DFT results

According to revPBE, MoCoSi (space group #216) (remark: doubtful) has an electronic DOS in a window of about ±0.4 eV centered on the Fermi energy of 1.126 states/eV per atom and a spin polarization P close to the Fermi level of 7.67 %. According to PBEsol, a neutral Sb-on-As antisite (site 1 of 4) in Ga₃As₂Sb (space group #8) (36-atom supercell, referenced to the pure elements) has an energy of formation of 0.4 eV.